Relaxed structures from a DFT study of the gas-phase protolysis SiH(N(CH3)2)3 + PH3 → CH3N(CH3)Si(N(CH3)2)(PH2)N(CH3)CH3 + H2

They can include metastable forms and fragments. Learned potentials proposed many of the starting structures.

A free molecule (6 C, 20 H, 3 N, 1 P and 1 Si atoms, singlet), relaxed in ωB97X-D3(BJ):
31
pbc="F F F"
C 0.853 0.42 -2.268
H 1.673 0.096 -2.935
H 0.057 0.856 -2.905
H 1.243 1.221 -1.622
N 0.373 -0.687 -1.463
C -0.091 -1.815 -2.239
H -0.374 -2.651 -1.583
H 0.705 -2.181 -2.914
H -0.97 -1.567 -2.867
Si 0.032 -0.42 0.198
P -0.251 -2.459 1.125
H -1.58 -2.606 0.645
H -0.658 -1.902 2.365
N 1.315 0.346 1.039
C 2.542 -0.374 1.317
H 2.881 -0.198 2.355
H 2.395 -1.457 1.192
H 3.363 -0.068 0.64
C 1.447 1.782 1.187
H 1.675 2.056 2.235
H 0.516 2.283 0.892
H 2.266 2.184 0.558
N -1.339 0.61 0.376
C -1.802 0.966 1.705
H -2.221 1.989 1.716
H -2.59 0.277 2.069
H -0.969 0.933 2.423
C -2.404 0.591 -0.607
H -3.201 -0.138 -0.352
H -2.006 0.328 -1.597
H -2.88 1.586 -0.686
